Simulation summary

formula & space group & functional & heat of formation [eV/atom] \\
\hline
LiBS₂O₈ & C2, no. 5 & DFT (PBE) & -1.6 \\
ScHfN₂Cl & P3m1, no. 156 & r2SCAN+rVV10 & -2.1 \\
TiVNiBe & F4̄3m, no. 216 & r2SCAN meta-GGA & -0.2 \\
copper tungsten sulfide & P4̄2c, no. 112 & r2SCAN meta-GGA & -0.5 \\
Mn₂CoH₇ & R3̄m, no. 166 & r2SCAN meta-GGA & -0.1 \\
Sr2CoGaO5 & Ima2 & r2SCAN meta-GGA & -2.3 \\
Li₇GaSi₂ & R3m, no. 160 & r2SCAN meta-GGA & -0.2 \\
ordered K₀.₇₅Na₀.₂₅H & Pm3̄m, no. 221 & r2SCAN meta-GGA & -0.3 \\